{"compound": "cubic Tl2TeCl6", "space_group": "#225", "system": "+1.5% (001) biaxial strain", "method": "SevenNet-0 (machine-learned potential)", "energy relative to the unstrained cell [meV/atom]": 0.549, "mean in-plane stress, positive in tension [GPa]": 0.181}
{"compound": "YSc2InN4", "space_group": "I-4m2", "system": "-3% uniaxial strain along [110], other dimensions held", "method": "DFT (PBEsol)", "energy relative to the unstrained cell [meV/atom]": 13.54, "uniaxial stress, positive in tension [GPa]": -11.75}
{"compound": "monoclinic Ta3W2Ru5 intermetallic", "space_group": "#10", "system": "-2% (001) biaxial strain", "method": "DFT (PBE)", "remark": "doubtful", "energy relative to the unstrained cell [meV/atom]": 15.11}
{"compound": "tetragonal ordered BaZr0.5Ti0.5O3", "space_group": "#123", "system": "+1.5% (110) biaxial strain", "method": "rigid-ion Morse (force field)", "energy relative to the unstrained cell [meV/atom]": 5.440, "mean in-plane stress, positive in tension [GPa]": 4.091}
{"compound": "trigonal ordered Mg0.5Zn0.5O", "space_group": "#156", "system": "+1% (0001) biaxial strain", "method": "LDA+U", "energy relative to the unstrained cell [meV/atom]": 1.121, "mean in-plane stress, positive in tension [GPa]": 1.860}
{"compound": "orthorhombic ZnSiO3", "space_group": "#72", "system": "uniaxially strained by +1.5% along [100]", "method": "PET-OMat-S (machine-learned potential)", "energy relative to the unstrained cell [meV/atom]": 0.473, "uniaxial stress, positive in tension [GPa]": 0.726}
{"compound": "anatase-type SnO2", "space_group": "#141", "system": "uniaxially strained by +1% along [001]", "method": "rigid-ion Morse (force field)", "energy relative to the unstrained cell [meV/atom]": 0.632, "uniaxial stress, positive in tension [GPa]": 1.527}
{"compound": "Te-I", "system": "-0.8% (0001) biaxial strain", "method": "PET-OMat-S+D3(BJ) (machine-learned potential)", "energy relative to the unstrained cell [meV/atom]": 0.090, "mean in-plane stress, positive in tension [GPa]": -0.058}
{"compound": "trigonal GeSi2", "space_group": "#156", "system": "uniaxially strained by -2% along [0001]", "method": "DFT (PBEsol)", "energy relative to the unstrained cell [meV/atom]": 4.428, "uniaxial stress, positive in tension [GPa]": -3.369}
{"compound": "aluminum nitride AlN", "system": "-1.5% (0001) biaxial strain", "method": "r2SCAN+rVV10", "energy relative to the unstrained cell [meV/atom]": 7.761, "mean in-plane stress, positive in tension [GPa]": -7.903}
{"compound": "trigonal ordered GaSe0.75S0.25", "space_group": "#156", "system": "-1% (0001) biaxial strain", "method": "PET-OMat-S+D3(BJ) (machine-learned potential)", "energy relative to the unstrained cell [meV/atom]": 1.822, "mean in-plane stress, positive in tension [GPa]": -1.273}
{"compound": "orthorhombic ordered SnW0.5Mo0.5S4", "space_group": "#25", "system": "-4.5% (100) biaxial strain", "method": "r2SCAN+rVV10", "remark": "doubtful: it includes the strain energy of another functional's geometry", "energy relative to the unstrained cell [meV/atom]": 5.418}
{"compound": "wurtzite Si0.5Ge0.5", "space_group": "#186", "system": "-1.6% (0001) biaxial strain", "method": "Tersoff (force field)", "energy relative to the unstrained cell [meV/atom]": 6.829, "mean in-plane stress, positive in tension [GPa]": -3.329}
{"compound": "Ru", "system": "+2.25% (10-10) biaxial strain", "method": "PET-OMAD-S (machine-learned potential)", "energy relative to the unstrained cell [meV/atom]": 26.59, "mean in-plane stress, positive in tension [GPa]": 13.77}
{"compound": "NiAs-type MoN", "space_group": "#194", "system": "uniaxially strained by +1.5% along [0001]", "method": "DFT (PBEsol)", "remark": "doubtful", "energy relative to the unstrained cell [meV/atom]": 4.330}
{"compound": "rhombohedral ZrSiC2", "space_group": "#160", "system": "+3.6% (0001) biaxial strain", "method": "DFT (PBEsol)", "energy relative to the unstrained cell [meV/atom]": 30.84, "mean in-plane stress, positive in tension [GPa]": 9.968}